NaAgClBr [R3m] | PBE | elastic stiffness c13 22.68 GPa | elastic stiffness c33 35.68 GPa | elastic stiffness c44 4.80 GPa | Poisson's ratio (Hill) 0.428 | speed of sound (longitudinal, polycrystalline) 2.854 km/s | shear sound speed (polycrystalline) 1.012 km/s
TiMoSe2Te2, sheet | r2SCAN (remark: doubtful: it includes the strain energy of another functional's geometry) | E_f -0.65 eV atom⁻¹